{"formula": "CsSbO2", "sg": "#15", "xc": "r²SCAN+rVV10", "theoretical band gap [eV]": 2.75}